Relaxed structures from a DFT study of Mo on Si's site at the Frank partial of interstitial type in Si (Fd-3m)

They can include metastable forms and reference structures, such as a clean host or a free molecule. Learned potentials proposed many of the starting structures, and made any amorphous part.

The defect in the dipole's cell (MoSi623, net moment 2 μB), relaxed in r2SCAN:
624
Lattice="20.0514 -20.3168 -0.0005 20.2121 20.3168 -0.0013 0 0 15.3992" pbc="T T T"
Si 25.352 -12.399 0.017
Si 25.368 -10.057 0.05
Si 18.648 -9.759 0.019
Si 14.117 -9.161 0.007
Si 20.898 -9.009 0.035
Si 14.137 -6.769 0.043
Si 25.557 6.802 0.029
Si 18.797 9.018 0.033
Si 21.045 9.772 0.012
Si 14.334 12.393 0.02
Si 27.653 -9.535 0.09
Si 27.652 -7.157 0.099
Si 20.927 -6.657 0.07
Si 29.924 -6.617 0.092
Si 23.207 -5.968 0.087
Si 16.373 -5.897 0.064
Si 29.936 -4.244 0.138
Si 23.258 -3.589 0.121
Si 16.389 -3.517 0.112
Si 25.546 -2.877 0.145
Si 11.802 -2.811 0.118
Si 18.669 -2.737 0.117
Si 21.04 2.751 0.112
Si 27.834 2.897 0.051
Si 23.316 3.536 0.099
Si 16.454 3.601 0.129
Si 23.327 5.917 0.053
Si 16.496 5.976 0.091
Si 9.776 6.556 0.124
Si 18.774 6.667 0.069
Si 12.041 7.134 0.109
Si 12.038 9.513 0.09
Si 14.321 10.049 0.053
Si 18.719 -0.365 0.178
Si 25.477 -0.447 0.216
Si 20.995 0.379 0.172
Si 14.167 2.891 0.159
Si 9.756 4.16 0.172
Si 14.179 0.47 0.272
Si 11.917 -0.296 0.424
Si 27.655 0.446 0.391
Si 8.294 -1.336 1.475
Si 6.006 -1.135 1.603
Si 31.282 1.348 1.602
Si 33.685 -1.134 1.727
Si 5.945 1.126 1.66
Si 33.582 1.123 1.691
Si 3.834 1.955 1.748
Si 22.076 18.35 1.742
Si 19.733 -19.148 1.767
Si 6.384 -4.762 1.843
Si 8.503 -3.631 1.841
Si 35.811 -1.944 1.781
Si 37.798 1.979 1.756
Si 31.158 3.67 1.848
Si 33.292 4.785 1.848
Si 22.126 16.009 1.839
Si 19.928 19.158 1.767
Si 24.113 -16.062 1.874
Si 17.554 -15.996 1.851
Si 19.749 -15.203 1.864
Si 26.439 -13.255 1.941
Si 13.073 -13.203 1.876
Si 19.751 -12.871 1.902
Si 15.259 -12.23 1.895
Si 21.986 -12.144 1.92
Si 15.273 -9.872 1.929
Si 10.809 -9.566 1.895
Si 17.503 -9.016 1.947
Si 10.857 -7.188 1.889
Si 33.327 -4.745 1.909
Si 35.617 -4.251 1.877
Mo 29.373 -0.603 1.904
Si 6.358 4.737 1.899
Si 28.836 7.227 1.892
Si 22.194 9.034 1.94
Si 28.886 9.604 1.892
Si 24.42 9.896 1.92
Si 17.703 12.151 1.919
Si 24.429 12.252 1.886
Si 19.936 12.883 1.897
Si 13.248 13.245 1.948
Si 26.612 13.229 1.867
Si 19.932 15.215 1.859
Si 28.738 -10.448 2.02
Si 22.012 -9.808 1.957
Si 24.288 -9.181 1.976
Si 30.998 -7.514 2.025
Si 24.319 -6.816 2.005
Si 17.524 -6.654 1.984
Si 26.601 -6.198 2.022
Si 12.98 -6.028 1.971
Si 19.788 -5.879 1.999
Si 26.68 -3.787 2.043
Si 12.972 -3.592 2.033
Si 19.826 -3.515 2.037
Si 28.975 -3.147 2.048
Si 22.116 -2.783 2.049
Si 15.234 -2.736 2.044
Si 24.477 2.752 2.027
Si 19.888 3.529 2.035
Si 26.73 3.636 2.015
Si 19.917 5.893 1.996
Si 26.714 6.067 1.958
Si 13.108 6.201 2.039
Si 22.178 6.672 1.977
Si 15.388 6.822 2.013
Si 8.692 7.49 2.034
Si 15.409 9.185 1.98
Si 17.684 9.815 1.956
Si 10.956 10.428 2.019
Si 22.14 -0.406 2.106
Si 17.58 0.421 2.113
Si 24.412 0.352 2.147
Si 17.6 2.797 2.056
Si 10.791 3.153 2.132
Si 13.071 3.795 2.075
Si 15.311 -0.341 2.17
Si 10.875 0.716 2.426
Si 8.821 -0.066 3.338
Si 5.026 -1.924 3.55
Si 32.474 -1.591 3.642
Si 30.85 0.198 3.638
Si 7.144 1.596 3.58
Si 34.635 1.941 3.592
Si 20.746 -18.343 3.695
Si 2.87 -1.157 3.657
Si 36.83 -1.142 3.693
Si 2.833 1.155 3.673
Si 36.792 1.172 3.67
Si 18.917 18.354 3.697
Si 20.825 -16 3.784
Si 23.042 -15.263 3.802
Si 16.457 -15.227 3.78
Si 16.428 -12.903 3.816
Si 23.075 -12.95 3.842
Si 18.642 -12.096 3.831
Si 11.957 -10.223 3.822
Si 9.708 -6.535 3.805
Si 5.178 -4.213 3.759
Si 9.727 -4.145 3.789
Si 32.236 -3.892 3.832
Si 7.441 3.88 3.82
Si 29.961 4.194 3.802
Si 34.497 4.234 3.766
Si 29.988 6.58 3.81
Si 32.124 7.731 3.806
Si 25.578 9.19 3.848
Si 27.739 10.258 3.818
Si 21.049 12.112 3.825
Si 27.784 12.622 3.797
Si 23.26 12.924 3.808
Si 16.612 12.954 3.841
Si 23.222 15.245 3.769
Si 16.64 15.268 3.803
Si 18.854 16.011 3.78
Si 25.355 -12.394 3.866
Si 25.372 -10.051 3.9
Si 18.653 -9.754 3.868
Si 27.656 -9.524 3.94
Si 14.119 -9.159 3.857
Si 20.903 -9.004 3.884
Si 27.654 -7.143 3.948
Si 14.139 -6.768 3.892
Si 20.937 -6.651 3.918
Si 23.219 -5.961 3.932
Si 16.375 -5.896 3.913
Si 28.077 0.298 3.938
Si 27.93 2.83 3.924
Si 23.325 3.533 3.946
Si 23.331 5.914 3.904
Si 16.496 5.977 3.941
Si 18.775 6.668 3.919
Si 25.561 6.798 3.883
Si 18.798 9.019 3.883
Si 12.037 9.515 3.943
Si 21.045 9.772 3.862
Si 14.321 10.048 3.904
Si 14.334 12.391 3.872
Si 29.919 -6.574 3.964
Si 29.927 -4.182 3.977
Si 23.285 -3.581 3.96
Si 16.391 -3.516 3.961
Si 25.584 -2.874 3.966
Si 11.802 -2.811 3.969
Si 18.672 -2.737 3.966
Si 25.704 -0.453 4.012
Si 18.725 -0.365 4.029
Si 21.003 0.378 4.021
Si 21.046 2.751 3.961
Si 14.167 2.891 4.009
Si 16.454 3.601 3.979
Si 9.755 4.16 4.022
Si 9.775 6.556 3.975
Si 12.04 7.135 3.961
Si 14.179 0.47 4.123
Si 11.916 -0.296 4.274
Si 8.291 -1.336 5.325
Si 6.003 -1.134 5.453
Si 5.942 1.127 5.511
Si 33.745 1.149 5.534
Si 31.485 1.442 5.519
Si 19.732 -19.145 5.617
Si 35.828 -1.953 5.613
Si 33.716 -1.115 5.556
Si 3.83 1.956 5.6
Si 37.796 1.982 5.609
Si 22.076 18.352 5.592
Si 19.928 19.16 5.616
Si 24.112 -16.062 5.724
Si 17.552 -15.992 5.7
Si 19.749 -15.202 5.713
Si 13.089 -13.185 5.73
Si 15.271 -12.219 5.747
Si 10.81 -9.568 5.746
Si 10.857 -7.189 5.74
Si 6.383 -4.762 5.693
Si 35.623 -4.254 5.727
Si 8.502 -3.631 5.691
Si 31.193 3.729 5.719
Si 6.357 4.739 5.748
Si 33.32 4.811 5.709
Si 28.837 7.225 5.744
Si 28.886 9.603 5.743
Si 24.429 12.252 5.736
Si 19.936 12.884 5.746
Si 26.612 13.229 5.718
Si 19.932 15.215 5.708
Si 22.125 16.011 5.688
Si 26.439 -13.253 5.791
Si 19.752 -12.87 5.752
Si 21.987 -12.142 5.769
Si 15.279 -9.863 5.779
Si 22.013 -9.806 5.806
Si 24.289 -9.179 5.826
Si 17.508 -9.01 5.796
Si 17.53 -6.649 5.833
Si 12.981 -6.029 5.821
Si 19.794 -5.875 5.846
Si 33.329 -4.738 5.757
Si 26.751 3.609 5.845
Si 19.918 5.892 5.845
Si 26.724 6.049 5.804
Si 22.18 6.67 5.825
Si 22.195 9.033 5.79
Si 15.409 9.185 5.83
Si 17.683 9.817 5.805
Si 24.421 9.895 5.77
Si 17.703 12.152 5.769
Si 13.248 13.252 5.794
Si 28.739 -10.444 5.869
Si 30.998 -7.504 5.876
Si 24.317 -6.814 5.855
Si 26.598 -6.195 5.875
Si 26.648 -3.784 5.899
Si 12.972 -3.593 5.883
Si 19.837 -3.51 5.881
Si 28.925 -3.139 5.94
Si 22.133 -2.782 5.887
Si 15.235 -2.736 5.893
Si 22.202 -0.406 5.921
Si 24.505 0.345 5.929
Si 24.498 2.745 5.866
Si 17.602 2.796 5.905
Si 19.891 3.528 5.882
Si 13.07 3.795 5.925
Si 13.107 6.201 5.889
Si 15.387 6.822 5.863
Si 8.692 7.494 5.884
Si 10.955 10.435 5.871
Si 15.312 -0.342 6.019
Si 17.581 0.42 5.96
Si 10.79 3.153 5.982
Si 28.855 -0.681 6.165
Si 10.873 0.716 6.275
Si 8.819 -0.066 7.187
Si 30.85 0.065 7.268
Si 5.024 -1.923 7.401
Si 7.142 1.596 7.431
Si 32.534 -1.587 7.482
Si 2.867 -1.157 7.509
Si 36.827 -1.145 7.54
Si 2.827 1.156 7.526
Si 36.824 1.169 7.542
Si 34.681 1.948 7.479
Si 18.915 18.353 7.545
Si 20.738 -18.343 7.551
Si 20.823 -16 7.635
Si 16.467 -15.222 7.634
Si 5.178 -4.211 7.608
Si 9.727 -4.146 7.639
Si 34.512 4.24 7.628
Si 27.784 12.62 7.647
Si 23.221 15.247 7.618
Si 18.856 16.01 7.631
Si 23.041 -15.263 7.652
Si 16.433 -12.9 7.669
Si 23.075 -12.949 7.692
Si 25.355 -12.392 7.716
Si 18.645 -12.095 7.682
Si 11.957 -10.224 7.673
Si 25.373 -10.049 7.749
Si 18.653 -9.754 7.718
Si 14.119 -9.159 7.707
Si 20.902 -9.006 7.734
Si 14.139 -6.768 7.742
Si 9.708 -6.536 7.655
Si 32.249 -3.878 7.678
Si 7.44 3.881 7.67
Si 29.958 4.192 7.661
Si 23.334 5.909 7.749
Si 29.983 6.578 7.666
Si 25.566 6.79 7.726
Si 32.123 7.729 7.657
Si 18.797 9.019 7.732
Si 25.58 9.184 7.695
Si 21.044 9.773 7.71
Si 27.739 10.256 7.669
Si 21.048 12.113 7.674
Si 14.334 12.394 7.719
Si 23.259 12.927 7.655
Si 16.612 12.955 7.692
Si 16.642 15.269 7.655
Si 27.658 -9.521 7.79
Si 27.656 -7.138 7.8
Si 20.931 -6.654 7.769
Si 29.919 -6.558 7.811
Si 23.21 -5.966 7.784
Si 16.376 -5.896 7.762
Si 29.936 -4.158 7.843
Si 23.262 -3.59 7.816
Si 16.395 -3.516 7.808
Si 25.55 -2.882 7.834
Si 11.802 -2.812 7.818
Si 18.677 -2.737 7.81
Si 21.034 0.375 7.846
Si 21.052 2.748 7.804
Si 27.901 2.833 7.793
Si 23.331 3.526 7.786
Si 16.453 3.6 7.826
Si 16.495 5.976 7.789
Si 9.774 6.557 7.824
Si 18.774 6.668 7.766
Si 12.04 7.136 7.81
Si 12.037 9.517 7.792
Si 14.321 10.05 7.753
Si 25.554 -0.458 7.93
Si 18.743 -0.365 7.865
Si 14.167 2.889 7.857
Si 9.754 4.161 7.872
Si 14.178 0.469 7.969
Si 11.915 -0.297 8.123
Si 27.815 0.309 8.055
Si 8.291 -1.336 9.175
Si 6.002 -1.134 9.304
Si 31.369 1.347 9.252
Si 33.731 -1.113 9.408
Si 5.94 1.127 9.362
Si 33.657 1.148 9.357
Si 22.072 18.351 9.444
Si 19.736 -19.147 9.482
Si 6.383 -4.761 9.542
Si 8.502 -3.63 9.54
Si 35.838 -1.949 9.47
Si 3.828 1.955 9.452
Si 37.802 1.979 9.483
Si 22.126 16.01 9.539
Si 19.922 19.159 9.47
Si 24.111 -16.062 9.574
Si 17.555 -15.994 9.555
Si 19.75 -15.203 9.566
Si 26.439 -13.253 9.64
Si 13.08 -13.203 9.579
Si 19.752 -12.871 9.604
Si 15.263 -12.228 9.597
Si 21.986 -12.144 9.62
Si 15.274 -9.871 9.629
Si 10.809 -9.568 9.597
Si 17.504 -9.016 9.646
Si 10.858 -7.189 9.59
Si 33.328 -4.739 9.604
Si 35.621 -4.25 9.577
Si 31.184 3.654 9.556
Si 6.357 4.739 9.598
Si 33.303 4.786 9.558
Si 28.836 7.223 9.598
Si 22.193 9.033 9.636
Si 28.885 9.601 9.596
Si 24.418 9.899 9.613
Si 17.704 12.151 9.618
Si 24.427 12.255 9.582
Si 19.937 12.884 9.597
Si 26.611 13.231 9.566
Si 13.25 13.252 9.643
Si 19.934 15.215 9.559
Si 28.739 -10.444 9.719
Si 22.011 -9.809 9.657
Si 24.286 -9.182 9.677
Si 30.998 -7.497 9.723
Si 24.311 -6.819 9.707
Si 17.524 -6.654 9.684
Si 26.591 -6.203 9.728
Si 12.981 -6.029 9.67
Si 19.787 -5.88 9.697
Si 12.973 -3.593 9.732
Si 19.824 -3.516 9.734
Si 22.113 -2.787 9.744
Si 15.236 -2.737 9.741
Si 24.473 2.751 9.726
Si 19.888 3.527 9.724
Si 26.73 3.613 9.709
Si 19.917 5.892 9.691
Si 26.718 6.053 9.658
Si 13.108 6.198 9.736
Si 22.178 6.67 9.668
Si 15.388 6.821 9.711
Si 8.692 7.493 9.734
Si 15.41 9.184 9.678
Si 17.684 9.815 9.655
Si 10.954 10.439 9.718
Si 26.629 -3.794 9.756
Si 28.907 -3.157 9.809
Si 22.144 -0.409 9.794
Si 17.586 0.419 9.797
Si 24.413 0.354 9.831
Si 17.6 2.796 9.75
Si 10.79 3.152 9.831
Si 13.071 3.793 9.773
Si 15.316 -0.342 9.862
Si 28.818 -0.716 10.093
Si 10.876 0.715 10.124
Si 8.822 -0.066 11.036
Si 30.832 0.059 11.109
Si 5.023 -1.923 11.251
Si 32.52 -1.593 11.321
Si 7.146 1.596 11.278
Si 34.602 1.929 11.32
Si 20.743 -18.344 11.411
Si 2.866 -1.158 11.36
Si 36.824 -1.144 11.399
Si 2.83 1.155 11.381
Si 36.767 1.168 11.39
Si 18.913 18.354 11.403
Si 20.825 -16.002 11.487
Si 23.042 -15.264 11.502
Si 16.456 -15.231 11.484
Si 23.074 -12.951 11.542
Si 16.425 -12.908 11.519
Si 18.639 -12.1 11.532
Si 11.956 -10.228 11.522
Si 9.708 -6.534 11.503
Si 5.178 -4.212 11.459
Si 9.728 -4.144 11.488
Si 32.244 -3.884 11.527
Si 7.441 3.88 11.519
Si 29.961 4.166 11.5
Si 34.498 4.226 11.478
Si 29.989 6.561 11.511
Si 32.121 7.724 11.505
Si 25.573 9.198 11.54
Si 27.736 10.262 11.516
Si 21.048 12.112 11.524
Si 27.783 12.625 11.496
Si 23.26 12.924 11.506
Si 16.614 12.954 11.541
Si 23.222 15.245 11.469
Si 16.643 15.268 11.502
Si 18.856 16.011 11.48
Si 25.354 -12.395 11.566
Si 25.371 -10.052 11.6
Si 18.648 -9.759 11.568
Si 27.656 -9.525 11.64
Si 14.117 -9.162 11.557
Si 20.897 -9.011 11.585
Si 14.137 -6.77 11.592
Si 20.925 -6.659 11.62
Si 23.204 -5.972 11.635
Si 16.373 -5.898 11.613
Si 23.306 3.538 11.637
Si 23.323 5.919 11.598
Si 16.496 5.976 11.639
Si 18.775 6.666 11.616
Si 25.55 6.811 11.567
Si 18.798 9.018 11.582
Si 12.039 9.51 11.634
Si 21.045 9.771 11.56
Si 14.322 10.047 11.601
Si 14.337 12.39 11.566
Si 27.653 -7.143 11.651
Si 29.917 -6.565 11.662
Si 29.931 -4.166 11.707
Si 23.249 -3.595 11.669
Si 16.389 -3.518 11.66
Si 25.535 -2.89 11.691
Si 11.804 -2.811 11.667
Si 18.668 -2.739 11.664
Si 18.714 -0.366 11.72
Si 20.986 0.379 11.706
Si 21.033 2.751 11.655
Si 27.888 2.834 11.651
Si 14.169 2.89 11.707
Si 16.456 3.6 11.675
Si 9.755 4.159 11.721
Si 9.775 6.555 11.673
Si 12.041 7.131 11.656
Si 25.52 -0.465 11.795
Si 14.184 0.47 11.818
Si 27.778 0.306 11.948
Si 11.92 -0.296 11.971
Si 8.293 -1.336 13.023
Si 31.302 1.315 13.134
Si 6.005 -1.134 13.152
Si 5.949 1.126 13.211
Si 33.604 1.139 13.23
Si 19.713 -19.148 13.328
Si 35.819 -1.95 13.323
Si 33.704 -1.122 13.259
Si 3.838 1.955 13.301
Si 37.77 1.975 13.326
Si 22.072 18.351 13.296
Si 19.922 19.158 13.324
Si 24.113 -16.062 13.424
Si 17.55 -15.998 13.403
Si 19.747 -15.206 13.415
Si 13.073 -13.211 13.429
Si 15.257 -12.233 13.446
Si 10.808 -9.567 13.443
Si 10.857 -7.188 13.438
Si 6.384 -4.761 13.392
Si 33.334 -4.749 13.448
Si 35.623 -4.254 13.425
Si 8.504 -3.631 13.39
Si 31.168 3.638 13.413
Si 6.357 4.737 13.448
Si 33.292 4.776 13.409
Si 28.834 7.227 13.435
Si 28.885 9.604 13.439
Si 24.428 12.253 13.435
Si 19.936 12.883 13.447
Si 26.611 13.231 13.417
Si 19.932 15.215 13.41
Si 22.125 16.01 13.389
Si 26.439 -13.255 13.49
Si 19.748 -12.875 13.453
Si 21.983 -12.147 13.47
Si 15.272 -9.875 13.479
Si 22.007 -9.812 13.507
Si 24.283 -9.187 13.527
Si 17.501 -9.019 13.496
Si 17.521 -6.656 13.534
Si 12.98 -6.029 13.52
Si 19.784 -5.882 13.548
Si 26.692 3.661 13.529
Si 19.916 5.893 13.545
Si 26.703 6.083 13.492
Si 22.176 6.672 13.524
Si 22.193 9.034 13.489
Si 15.41 9.184 13.529
Si 17.684 9.815 13.505
Si 24.419 9.897 13.467
Si 17.703 12.151 13.469
Si 13.252 13.243 13.489
Si 28.738 -10.45 13.568
Si 31.004 -7.526 13.559
Si 24.306 -6.824 13.558
Si 26.585 -6.212 13.58
Si 26.617 -3.804 13.609
Si 12.971 -3.593 13.582
Si 19.82 -3.518 13.586
Si 22.108 -2.787 13.598
Si 15.234 -2.736 13.593
Si 22.112 -0.41 13.639
Si 17.598 2.797 13.604
Si 24.452 2.76 13.567
Si 19.886 3.529 13.582
Si 13.072 3.794 13.623
Si 13.108 6.2 13.586
Si 15.389 6.821 13.562
Si 8.692 7.489 13.583
Si 10.957 10.42 13.56
Si 28.895 -3.183 13.674
Si 15.311 -0.342 13.718
Si 17.578 0.421 13.659
Si 24.365 0.362 13.671
Si 10.791 3.152 13.68
Si 28.739 -0.743 14.017
Si 10.878 0.715 13.973
Si 8.824 -0.068 14.886
Si 30.798 -0.018 15.019
Si 5.027 -1.924 15.1
Si 7.149 1.596 15.13
Si 20.746 -18.344 15.246
Si 32.523 -1.634 15.19
Si 2.872 -1.158 15.208
Si 2.833 1.155 15.223
Si 36.751 1.167 15.243
Si 34.579 1.925 15.181
Si 20.824 -16.002 15.335
Si 16.456 -15.232 15.332
Si 5.179 -4.213 15.308
Si 9.728 -4.145 15.338
Si 36.811 -1.146 15.25
Si 29.935 4.186 15.339
Si 34.497 4.224 15.323
Si 27.784 12.622 15.345
Si 23.222 15.245 15.319
Si 18.854 16.011 15.331
Si 18.904 18.355 15.252
Si 23.041 -15.265 15.352
Si 23.073 -12.952 15.392
Si 16.424 -12.909 15.367
Si 18.638 -12.101 15.381
Si 11.954 -10.225 15.37
Si 9.708 -6.535 15.353
Si 32.24 -3.924 15.372
Si 7.442 3.88 15.369
Si 29.979 6.576 15.355
Si 32.117 7.728 15.352
Si 25.576 9.192 15.396
Si 27.738 10.258 15.366
Si 21.048 12.112 15.375
Si 23.26 12.924 15.357
Si 16.612 12.955 15.392
Si 16.64 15.27 15.355
